crystal  space group  case  theory  remark  result
N on O's site in amorphous In-Ga-Zn oxide (In:Ga:Zn = 1:3:2)  -  at an O site originally bonded to Ga at 1.82 Å, Ga at 1.83 Å, Zn at 1.99 Å  DFT (r2SCAN)  a learned potential made the glass; not checked against measurements, and a related check on crystals missed; one site in one model  ε(-/+) − Ev 0.69 eV
zinc blende BN  -  Cl(N) defect  DD-RSH-CAM  a charge may not be stable  ε(-/0) − Ev 6.01 eV; Ec − ε(-/0) 0.53 eV; ε(2-/-) − Ev 6.07 eV; Ec − ε(2-/-) 0.47 eV
4H-SiC  -  W(i) defect, μ_tot(q = +3) = 1 μB, μ_tot(q = +2) = 0 μB  DD-r2SCAN  -  ε(2+/3+) − Ev 0.70 eV; Ec − ε(2+/3+) 2.80 eV
diamond (C)  -  Co(i) defect  hybrid DFT (HSE06)  a lower state may be missing; less sure for a partly filled d or f shell; the host's gap may be too narrow; this method missed its lab check  ε(0/+) − Ev 1.91 eV; Ec − ε(0/+) 3.39 eV; ε(-/0) − Ev 2.95 eV; Ec − ε(-/0) 2.35 eV
zinc blende GeSi  -  Br(Ge) defect  G0W0@r2SCAN + r2SCAN relaxation energies  a charge may not be stable; a lower state may be missing; not converged with the cell's size; not checked against measurements  ε(+/2+) − Ev 0.21 eV
beta-Ga2O3  -  Mn(Ga) defect, at the Ga site with 6 O neighbors (average distance 2.00 Å), spin moment 3 μB in the +1 charge state and 4 μB in the 0 charge state  hybrid DFT (HSE06)  -  ε(0/+) − Ev 2.12 eV; Ec − ε(0/+) 2.09 eV
2H-MoS2  P63/mmc  Br on S's site  DD-RSH-CAM  a charge may not be stable; this method missed its lab check  ε(-/0) − Ev 1.36 eV; Ec − ε(-/0) 0.10 eV
substitutional O on the Se site in a freestanding puckered SnSe monolayer  -  -  r2SCAN+rVV10 with spin–orbit coupling  an unsure charge correction; such values missed their lab check  ε(0/2+) − Ev -0.40 eV; Ec − ε(0/2+) 1.70 eV; ε(+2/0) vs. vacuum -5.04 eV
rhombohedral GeTe  -  Mn(i) defect  r2SCAN+rVV10 with HSE06 band edges  a lower state may be missing; spin-orbit coupling matters here, and is left out; less sure for a partly filled d or f shell; this method missed its lab check  ε(+/2+) − Ev 0.35 eV; Ec − ε(+/2+) 0.37 eV
Cl on the Se sublattice in 2D Janus WSSe (2H, free-standing monolayer)  -  -  hybrid DFT (HSE06)  such values missed their lab check  ε(0/+) − Ev 1.39 eV; Ec − ε(0/+) 0.85 eV; ε(+1/0) vs. vacuum -4.42 eV
cubic CaF2  -  In(Ca) defect  r2SCAN with HSE06 band edges  the host's gap may be too narrow; this method missed its lab check  ε(-/+) − Ev 6.16 eV; Ec − ε(-/+) 3.29 eV
tetragonal GeSi3  P-4m2  W(Ge) defect, chemically ordered alloy  hybrid DFT (HSE06)  spin-orbit coupling matters here, and is left out; less sure for a partly filled d or f shell; a charge may not be stable; this method missed its lab check  ε(-/0) − Ev 0.90 eV; Ec − ε(-/0) 0.02 eV
Ge  -  Ir(Ge) defect, μ_tot(q = 0) = 1 μB, μ_tot(q = -1) = 0 μB  HISS  the spin is unsure; this method missed its lab check  ε(-/0) − Ev 0.63 eV; Ec − ε(-/0) 0.43 eV
an extra Ca atom in amorphous SiO2 of ordinary density, built by bond switching  -  mean over cells' lowest sites  r2SCAN+rVV10 on r2SCAN geometries  not checked against measurements; the glass is a bond-switching model  ε(0/2+) − Ev 3.83 eV
MgO  -  Va(Mg)-N(O) associate, minimum-energy configuration at every charge state  DD-r2SCAN  not checked against measurements  ε(-/+) − Ev 2.94 eV; d(ET − EV)/dp, +1/-1 level -7 meV/GPa; pressure coefficient of the depth of the (+1/-1) charge transition level below the conduction band edge 72 meV/GPa
monoclinic WO3  P21/c  Li(i) defect  DD-RSH-CAM  a lower state may be missing; a less sure level; this method missed its lab check  ε(0/+) − Ev 3.42 eV; Ec − ε(0/+) 0.45 eV